Calculations on MgVSi2O6 (C2/c) with r²SCAN + SOC yield a magnetocrystalline anisotropy constant of 0.036 MJ/m³ and a magneto-crystalline anisotropy energy E_MCA of 0.025 meV per magnetic atom.